Calculated properties

rev-vdW-DF2//r2SCAN+rVV10 run on Mo(110) whose terrace holds 5.4 Cl atoms per nm², etch step *MoO2 + *Cl → MoO2Cl(g) (the Mo is an adatom, and takes Cl from the terrace), in-plane supercell area: 1.12 nm2 (remark: not checked against measurements; the initial surface has a lower form; the open-shell product is less sure) finished: reaction energy to the separated products = 4.69 eV